Computed values

crystal & space group & system & theory & remark & result \\
\hline
wolframite-type NiMoO4 & - & Hf on the Mo site (Hf_Mo), 1 in 4 & r2SCAN & not the ground state & net spin moment of the cell 6 μB; largest spin moment on one atom 1.417 μB \\
γ'-MoC & - & vanadium on the Mo site (site 1 of 2), 1 in 16 & SevenNet-l3i5 (machine-learned potential) & - & substitution energy -0.23 eV \\
HfInN2 & P4/nmm & - & PBEsol & - & density of states within about 0.4 eV of the Fermi level 0.204 states/eV per atom \\
TaPd9Zn2 & P4/mmm & neutral missing Pd atom (v_Pd) (site 1 of 4), 48-atom cell & r2SCAN & - & density of states within about 0.4 eV of the Fermi level 0.669 states/eV per atom \\
PtAgCu3 & I4mm & neutral Ag-on-Pt antisite, 25-atom cell & HSE06 & doubtful & density of states within about 0.4 eV of the Fermi level 0.277 states/eV per atom \\
BaRhPt2Ga4 & R-3m & neutral missing Rh atom (v_Rh), 32-atom cell, from the pure elements & r²SCAN+SOC & doubtful: it includes the strain energy of another functional's geometry & formation energy 0.63 eV \\
Na5Cl4Br & C2/m & (110) surface, 3.8 Å film & r²SCAN+D4 & - & surface energy 0.43 J/m² \\
MoN & P63/mmc & Fe on the Mo site (Fe_Mo) (site 2 of 2), 1 in 16 & vdW-DF2 & doubtful: it includes the strain energy of another functional's geometry & substitution energy 0.79 eV \\